When strontiofluorite (SrF2) ((001) plane strained biaxially by -2.25%, remaining dimensions unchanged) is calculated with PET-OMat-S+D3(BJ) (machine-learned potential), the energy relative to the unstrained structure is 8.815 meV atom⁻¹ and the average of the two in-plane principal stresses (tension taken as positive) is -4.052 GPa.
We ran r²SCAN on GeSc2Se2Te2 (space group I-4m2) (+0.8% biaxial strain in the (001) plane) and found that its energy relative to the unstrained structure is 1.481 meV atom⁻¹ and its average of the two in-plane principal stresses (tension taken as positive) is 1.170 GPa.
When La2NCl3 (space group Ibam, no. 72) ((001) plane strained biaxially by +1%, remaining dimensions unchanged) is calculated with GGA-PBE, the energy relative to the unstrained structure is 1.510 meV atom⁻¹ and the average of the two in-plane principal stresses (tension taken as positive) is 0.934 GPa.
When MnFeNi2 (space group Pmmm) (+2.4% biaxial strain in the (001) plane) is calculated with MEAM (force field) (remark: not the ground state), the energy relative to the unstrained structure is 12.02 meV atom⁻¹ and the average of the two in-plane principal stresses (tension taken as positive) is 6.748 GPa.
We ran GGA-PBEsol on Cu5NiSn2 (space group Pmm2, no. 25) (uniaxial strain ∥ [001]: -1.2%) (remark: doubtful) and found that its energy relative to the unstrained structure is 0.733 meV atom⁻¹.
We ran SevenNet-l3i5 (machine-learned potential) on Ge7Sn (space group P3m1, no. 156) (under biaxial strain of -1.5% in the (0001) plane) and found that its energy relative to the unstrained structure is 3.422 meV atom⁻¹ and its average of the two in-plane principal stresses (tension taken as positive) is -1.484 GPa.
When anti-CdI2-type Ta2C (under biaxial strain of +1.2% in the (0001) plane) is calculated with GGA-PBE (remark: doubtful: it includes the strain energy of another functional's geometry), the energy relative to the unstrained structure is -2.606 meV atom⁻¹.
We ran r²SCAN+D3(BJ) on NaBiS2 (space group R-3m, no. 166) ((0001) plane strained biaxially by +1.6%, remaining dimensions unchanged) and found that its energy relative to the unstrained structure is 4.287 meV atom⁻¹ and its average of the two in-plane principal stresses (tension taken as positive) is 1.936 GPa.
We ran PET-MAD-S 1.6 (machine-learned potential) on Cd3Zn2O5 (space group R-3m, no. 166) (uniaxial strain ∥ [0001]: -1%) and found that its energy relative to the unstrained structure is 0.645 meV atom⁻¹ and its uniaxial stress (tension positive) is -1.770 GPa.
We ran GGA-PBE on ZrTiO4 (space group C2/m, no. 12) (under biaxial strain of -1% in the (001) plane) and found that its energy relative to the unstrained structure is 2.232 meV atom⁻¹ and its average of the two in-plane principal stresses (tension taken as positive) is -2.568 GPa.
When Sc2Ge2Te5 (space group P-3m1) (+2% uniaxial strain along [1-100]) is calculated with LDA (remark: doubtful: it includes the strain energy of another functional's geometry), the energy relative to the unstrained structure is 7.295 meV atom⁻¹.
When KAsO2 (space group Pbcm, no. 57) (under biaxial strain of -2% in the (100) plane) is calculated with PW91, the energy relative to the unstrained structure is 4.201 meV atom⁻¹ and the average of the two in-plane principal stresses (tension taken as positive) is -1.788 GPa.
We ran GGA-PBEsol on Sr2TiSnO6 (space group P4/mmm, no. 123) (uniaxial strain ∥ [100]: +0.5%) and found that its energy relative to the unstrained structure is 0.204 meV atom⁻¹ and its uniaxial stress (tension positive) is 1.251 GPa.
When H2SeO4 (space group P212121, no. 19) (uniaxial strain ∥ [010]: +1%, transverse dimensions constant) is calculated with MACE-MPA-0+D3(BJ) (machine-learned potential), the energy relative to the unstrained structure is 0.163 meV atom⁻¹ and the uniaxial stress (tension positive) is 0.429 GPa.
When Cu2Cd3P10 (space group R3m, no. 160) (uniaxial strain ∥ [1-100]: +1%, transverse dimensions constant) is calculated with PET-OMat-S (machine-learned potential), the energy relative to the unstrained structure is 0.882 meV atom⁻¹ and the uniaxial stress (tension positive) is 1.394 GPa.
When Sc4AlN5 (space group R-3m, no. 166) (under biaxial strain of -3.6% in the (0001) plane) is calculated with PET-MAD-S 1.6 (machine-learned potential), the energy relative to the unstrained structure is 47.89 meV atom⁻¹ and the average of the two in-plane principal stresses (tension taken as positive) is -21.25 GPa.
When HfGeSi4N8 (space group I-4, no. 82) (under biaxial strain of -1.5% in the (001) plane) is calculated with GFN1-xTB (tight binding), the energy relative to the unstrained structure is 3.172 meV atom⁻¹ and the average of the two in-plane principal stresses (tension taken as positive) is -3.011 GPa.
We ran GGA-PBEsol on TiO2(B) (uniaxial strain ∥ [010]: -1.5%) and found that its energy relative to the unstrained structure is 2.200 meV atom⁻¹ and its uniaxial stress (tension positive) is -3.664 GPa.
When Zr3TiO8 (space group I-42m, no. 121) (under biaxial strain of +0.75% in the (001) plane) is calculated with rigid-ion Morse (force field), the energy relative to the unstrained structure is 2.403 meV atom⁻¹ and the average of the two in-plane principal stresses (tension taken as positive) is 4.525 GPa.
We ran MACE-MPA-0 (machine-learned potential) on AlBAs2 (space group I212121) (-1% uniaxial strain along [001]) and found that its energy relative to the unstrained structure is 0.358 meV atom⁻¹ and its uniaxial stress (tension positive) is -0.618 GPa.
When Sn4S7Se (space group Cm) (-1.5% biaxial strain in the (100) plane) is calculated with PBE+D3(BJ), the energy relative to the unstrained structure is 4.869 meV atom⁻¹ and the average of the two in-plane principal stresses (tension taken as positive) is -2.273 GPa.
We ran PET-OMAD-S (machine-learned potential) on a sheet of WMoS2Te2 (+1% biaxial strain in its plane) and found that its energy relative to the unstrained structure is 2.312 meV atom⁻¹ and its average in-plane stress (tensile positive) is 1.159 N/m.
When WMo3C4 (space group P63/mmc, no. 194) (under biaxial strain of -1.2% in the (0001) plane) is calculated with PET-OMAD-S (machine-learned potential), the energy relative to the unstrained structure is 6.253 meV atom⁻¹ and the average of the two in-plane principal stresses (tension taken as positive) is -8.308 GPa.
When a 2D form of SnS2 (ε_biax = +1.5% in plane) is calculated with GGA-PBEsol, the energy relative to the unstrained structure is 4.639 meV atom⁻¹ and the average in-plane stress (tensile positive) is 1.298 N/m.